First-principles data

* hydroxylated ($\bar{1}$11) surface of monoclinic HfO$_{2}$ with 2.3 terminal and 2.3 bridging OH groups per nm², surface Hf atom (bonded to 6 O, and to C of the adsorbate; 1.9 Å below the adsorbate-free surface's top heavy atom) beside intact adsorbed GaEt3, adsorbed at an areal density of 0.76/nm²: PBEsol ΔSCF on r2SCAN+rVV10 geometries (remark: its lab check passed, but had no case like this; its calibration, in a metal, may not carry over; less sure for a transition metal in a compound) Hf 4f7/2 core ionization energy (relative to the vacuum level of the surface with no adsorbate, calibrated using one experimental peak) 21.10 eV